Relaxed structures from a DFT study of the reaction SiF4* → SiF3* + F* on Si-terminated IrSi(011) (axes b < a < c) precovered with 5.1 Cl per nm²

They can include metastable forms and reference structures, such as a clean host or a free molecule. Learned potentials proposed many of the starting structures, and made any amorphous part.

A slab (Cl8Ir48Si48), relaxed in rev-vdW-DF2 with the first 48 atoms held:
104
Lattice="13.176 0 0 -5.5698 11.9409 0 0 0 25" pbc="T T F"
Si 6.923 2.416 6
Si -0.296 2.818 6
Si 2.237 5.401 6
Si 8.194 5.803 6
Si -2.449 8.386 6
Si 3.507 8.788 6
Si 6.04 11.371 6
Si -1.179 11.774 6
Ir 0.398 0.6 6.788
Ir 4.62 2.107 6.788
Ir 8.888 3.585 6.788
Ir -0.066 5.092 6.788
Ir 4.201 6.571 6.788
Ir 8.423 8.078 6.788
Ir -0.485 9.556 6.788
Ir 3.737 11.063 6.788
Ir 6.696 0.194 7.05
Ir 10.963 1.672 7.05
Ir 2.009 3.179 7.05
Ir 6.277 4.657 7.05
Ir -2.677 6.164 7.05
Ir 1.59 7.643 7.05
Ir 5.812 9.15 7.05
Ir -3.096 10.628 7.05
Si 2.703 0.961 7.837
Si 8.66 1.364 7.837
Si 11.193 3.947 7.837
Si 3.973 4.349 7.837
Si 6.506 6.932 7.837
Si -0.713 7.334 7.837
Si 1.82 9.917 7.837
Si 7.777 10.319 7.837
Si 12.434 0.724 8.916
Si 5.215 1.126 8.916
Si 7.747 3.709 8.916
Si 0.528 4.111 8.916
Si 3.061 6.694 8.916
Si 9.018 7.096 8.916
Si -1.625 9.68 8.916
Si 4.331 10.082 8.916
Ir 10.131 0.415 9.704
Ir 1.222 1.894 9.704
Ir 5.444 3.401 9.704
Ir 9.712 4.879 9.704
Ir 0.758 6.386 9.704
Ir 5.025 7.864 9.704
Ir -3.929 9.371 9.704
Ir 0.339 10.849 9.704
Ir 7.517 1.511 9.888
Ir -1.372 2.978 9.881
Ir 2.826 4.489 9.882
Ir 7.111 5.954 9.889
Ir -1.85 7.478 9.944
Ir 2.438 8.933 9.881
Ir 6.63 10.449 9.894
Ir -2.253 11.92 9.887
Si 3.505 2.274 10.714
Si 9.506 2.639 10.708
Si -1.153 5.252 10.745
Si 4.822 5.622 10.732
Si 0.165 8.615 10.72
Si 2.621 11.229 10.714
Si -4.542 11.596 10.72
Si 7.333 8.216 10.758
Si 8.566 5.112 11.833
Si 0.148 2.123 11.924
Si 6.092 2.533 11.924
Si 1.416 5.507 11.923
Si 3.954 8.071 11.924
Si -3.291 8.517 11.896
Si -0.738 11.083 11.928
Si 5.222 11.434 11.917
Ir 6.869 0.302 12.503
Ir 10.987 1.823 12.474
Ir 2.175 3.283 12.508
Ir 6.283 4.863 12.546
Ir -2.56 6.274 12.524
Ir 1.613 7.84 12.527
Ir 5.992 9.221 12.508
Ir -3.075 10.832 12.529
Ir 4.176 1.342 12.733
Ir 3.682 5.84 12.748
Ir -1.011 8.829 12.706
Ir 3.292 10.274 12.725
Ir 7.488 11.809 12.722
Ir 8.367 2.853 12.752
Ir -0.505 4.331 12.787
Ir 7.988 7.326 12.88
Si 10.367 3.96 13.355
Si 9.084 0.614 13.582
Si 1.863 1.045 13.591
Si 4.384 3.62 13.611
Si -0.26 6.633 13.592
Si 5.656 7.018 13.64
Si 8.191 9.647 13.639
Si 0.977 9.995 13.584
Cl 9.412 6.36 14.737
Cl 9.338 0.612 15.636
Cl 1.675 1.279 15.637
Cl 0.793 10.204 15.633
Cl 4.64 3.547 15.662
Cl -0.141 6.562 15.658
Cl 5.37 7.25 15.676
Cl 8.346 9.697 15.699
